Calculated properties

a-Al2O3 (7.2 OH/nm²), reaction [C6H4N3]* + Mo(CO)6 → [C6H4N3]Mo(CO)5* + CO at a full inhibitor layer of benzotriazole (bound by benzotriazole + OH* → C6H4N3* + H2O; 3.6 per nm²), 1.11 nm² cell
functional: r2SCAN+rVV10
remark: one patch of a glass that a learned potential made; the slab has a lower form
Mo–N distance of the forming or breaking bond in the activated complex: 2.91 Å
Mo–C distance of the forming or breaking bond in the activated complex: 2.89 Å

amorphous Si3N4 film surface with NH2 and NH site densities of 4.3 and 4.3 nm⁻², respectively, reaction N-H* + MoO2Cl2 → N-MoO2Cl* + HCl at a full inhibitor layer of CF3COOH (bound by CF3COOH + NH2* → C2O2F3* + NH3; 3.4 per nm²), 1.16 nm² cell
functional: r2SCAN+rVV10
remark: one patch of a glass that a learned potential made; the slab has a lower form
Mo–N distance of the forming or breaking bond in the activated complex: 2.02 Å
N–H distance of the forming or breaking bond in the activated complex: 1.60 Å
Mo–Cl distance of the forming or breaking bond in the activated complex: 2.91 Å
H–Cl distance of the forming or breaking bond in the activated complex: 1.39 Å

clean TiN(100), reaction Mo(NtBu)2(NMe2)2 → Mo(NtBu)2(NMe2)* + NMe2* (Mo(NtBu)2(NMe2)2 = bis(tert-butylimido)bis(dimethylamido)molybdenum) at a full inhibitor layer of 3-hexyne (bound by hexyne → C6H9* + ½ H2; 2.8 per nm²), 1.78 nm² cell
functional: r2SCAN+rVV10
remark: an unconfirmed saddle; its electronic state is in doubt; the inhibitors move aside, over an unknown barrier
Mo–N distance of the forming or breaking bond in the activated complex: 3.15 Å
N–Ti distance of the forming or breaking bond in the activated complex: 2.14 Å

a-InGaZnO4 (6.9 OH/nm²), reaction [C6H6N]* + MoO2Cl2 → Cl* + [C6H6N]MoO2Cl at a full inhibitor layer of aniline (bound by aniline + OH* → C6H6N* + H2O; 4.3 per nm²), less one molecule per cell,, 1.16 nm² cell
functional: r2SCAN+rVV10
remark: an unconfirmed saddle; one patch of a glass that a learned potential made; the slab has a lower form
Mo–N distance of the forming or breaking bond in the activated complex: 2.41 Å
Cl–Zn distance of the forming or breaking bond in the activated complex: 2.30 Å
Mo–Cl distance of the forming or breaking bond in the activated complex: 2.60 Å
N–Zn distance of the forming or breaking bond in the activated complex: 2.37 Å

clean molybdenum (110) surface, reaction Mo(NtBu)2(NMe2)2 → Mo(NtBu)2(NMe2)* + NMe2* (Mo(NtBu)2(NMe2)2 = bis(tert-butylimido)bis(dimethylamido)molybdenum) at a full inhibitor layer of (dimethylamino)trimethylsilane (bound by SiMe3(NMe2) → SiC5H14N* + ½ H2; 2.0 per nm²), 1.54 nm² cell
functional: r2SCAN+rVV10
remark: the inhibitors move aside, over an unknown barrier
shorter active Mo-N distance in the transition state: 2.25 Å
longer reacting Mo-N distance at the transition state: 2.84 Å

amorphous Si2N2O with 1.7 NH2, 3.4 OH and 3.4 NH per nm², reaction N-H* + MoCl5 → N-MoCl4* + HCl at a full inhibitor layer of (dimethylamino)trimethylsilane (bound by SiMe3(NMe2) + H* → SiC3H9* + C2H7N; 2.5 per nm²), less one molecule per cell,, 1.18 nm² cell
functional: r2SCAN+rVV10
remark: one patch of a glass that a learned potential made; the slab has a lower form
Mo–N distance of the forming or breaking bond in the activated complex: 2.08 Å
N–H distance of the forming or breaking bond in the activated complex: 1.28 Å
Mo–Cl distance of the forming or breaking bond in the activated complex: 3.88 Å
H–Cl distance of the forming or breaking bond in the activated complex: 1.57 Å

clean tungsten (110) surface, reaction Mo(NtBu)2(NMe2)2 → Mo(NtBu)2(NMe2)* + NMe2* (Mo(NtBu)2(NMe2)2 = bis(tert-butylimido)bis(dimethylamido)molybdenum) at a full inhibitor layer of ethanol (bound by EtOH → C2H5O* + ½ H2; 6.7 per nm²), less one molecule per cell,, 1.48 nm² cell
functional: r2SCAN+rVV10
remark: its electronic state is in doubt; the reference layer relaxed to a lower form
Mo–N distance of the forming or breaking bond in the activated complex: 2.83 Å
N–W distance of the forming or breaking bond in the activated complex: 2.28 Å

a-Ta2O5 (4.7 OH/nm²), reaction [C6H6N]* + MoCl5 → Cl* + [C6H6N]MoCl4 at a full inhibitor layer of aniline (bound by aniline + OH* → C6H6N* + H2O; 3.9 per nm²), less one molecule per cell,, 1.27 nm² cell
functional: r2SCAN+rVV10
remark: an unconfirmed saddle; one patch of a glass that a learned potential made; the slab has a lower form
Mo–N distance of the forming or breaking bond in the activated complex: 2.74 Å
Cl–Ta distance of the forming or breaking bond in the activated complex: 2.65 Å
Mo–Cl distance of the forming or breaking bond in the activated complex: 2.44 Å
N–Ta distance of the forming or breaking bond in the activated complex: 2.08 Å

amorphous SiO2 with 4.1 OH per nm², reaction [C2H2N3]* + MoO2Cl2 → Cl* + [C2H2N3]MoO2Cl at a full inhibitor layer of 1,2,4-triazole (bound by triazole + OH* → C2H2N3* + H2O; 3.4 per nm²), less one molecule per cell,, 1.45 nm² cell
functional: r2SCAN+rVV10
remark: one patch of a glass that a learned potential made; the slab has a lower form
Mo–N distance of the forming or breaking bond in the activated complex: 3.01 Å
Cl–Si distance of the forming or breaking bond in the activated complex: 2.05 Å
Mo–Cl distance of the forming or breaking bond in the activated complex: 3.04 Å
N–Si distance of the forming or breaking bond in the activated complex: 2.81 Å